Computed values

Formula; Symmetry; Theory; Result
AsPS3; P21/c; HSE06+D3; calculated band gap Eg 2.82 eV
La4ZrN5; C2/m; r²SCAN; volume per atom 17.0 Å3/atom